DFT results

Compound, System, Method, Remark, Result
clean InN(11-20), "reaction Mg (adatom) + In (top layer) → Mg (top layer) + In (adatom) (incorporation of an adatom), 1.40 nm² cell", HSE06-D3(BJ)//r²SCAN+rVV10, not checked against measurements, ΔE_inc (negative if favourable) -1.24 eV
pristine InP(110), "reaction Sb (adatom) + P (top layer) → Sb (top layer) + P (adatom) (incorporation of an adatom), simulation box cross-sectional area: 1.47 nm2", HSE06-D3(BJ)//r²SCAN+rVV10, not checked against measurements; includes a rearrangement of the surface, incorporation energy (negative if favourable) 0.32 eV
biaxially strained (+1.5%) clean Si(001)-(2×1), "reaction P (adatom) + Si (top layer) → P (top layer) + Si (adatom) (incorporation of an adatom), slab model with a 2.44 nm² lateral cell", r²SCAN+rVV10, not checked against measurements, ΔE_inc (negative if favourable) -0.34 eV
clean (112̄0) surface of InN, "reaction Sc (adatom) + In (top layer) → Sc (top layer) + In (adatom) (incorporation of an adatom), slab model with a 1.40 nm² lateral cell", HSE06-D3(BJ)//r²SCAN+rVV10, not checked against measurements, ΔE_inc (negative if favourable) -3.63 eV
clean Ge(001)-2×1, "reaction N (adatom) + Ge (top layer) → N (top layer) + Ge (adatom) (incorporation of an adatom), 2.56 nm² cell", HSE06-D3(BJ)//r²SCAN+rVV10, not checked against measurements; includes a rearrangement of the surface, ΔE_inc (negative if favourable) -0.06 eV
clean Ge(001)-(2×1), "reaction In (adatom) + Ge (top layer) → In (top layer) + Ge (adatom) (incorporation of an adatom), slab model with a 2.56 nm² lateral cell", RPBE//r²SCAN+rVV10, not checked against measurements, ΔE_inc (negative if favourable) 0.47 eV
clean (101̄0) surface of GaN, "reaction Al (adatom) + Ga (top layer) → Al (top layer) + Ga (adatom) (incorporation of an adatom), slab model with a 1.32 nm² lateral cell", rev-vdW-DF2//r²SCAN+rVV10, not checked against measurements, ΔE_inc (negative if favourable) -1.73 eV
clean (112̄0) surface of AlN, "reaction Ge (adatom) + Al (top layer) → Ge (top layer) + Al (adatom) (incorporation of an adatom), slab model with a 1.07 nm² lateral cell", HSE06-D3(BJ)//r²SCAN+rVV10, not checked against measurements, ΔE_inc (negative if favourable) 1.12 eV
clean Ge(001)-2×1, "reaction Se (adatom) + Ge (top layer) → Se (top layer) + Ge (adatom) (incorporation of an adatom), 2.56 nm² cell", HSE06-D3(BJ)//r²SCAN+rVV10, not checked against measurements, ΔE_inc (negative if favourable) 0.02 eV
biaxially strained (−3.0%) clean Si(001)-(2×1), "reaction C (adatom) + Si (top layer) → C (top layer) + Si (adatom) (incorporation of an adatom), slab model with a 2.22 nm² lateral cell", RPBE//r²SCAN+rVV10, not checked against measurements, ΔE_inc (negative if favourable) -0.65 eV
pristine InP(110), "reaction As (adatom) + P (top layer) → As (top layer) + P (adatom) (incorporation of an adatom), simulation box cross-sectional area: 1.47 nm2", RPBE//r²SCAN+rVV10, not checked against measurements, incorporation energy (negative if favourable) 0.00 eV
"clean Si(001)-2×1, with its top layer of Ge", "reaction Bi (adatom) + Ge (top layer) → Bi (top layer) + Ge (adatom) (incorporation of an adatom), simulation box cross-sectional area: 2.36 nm2", RPBE//r²SCAN+rVV10, not checked against measurements, incorporation energy (negative if favourable) -0.28 eV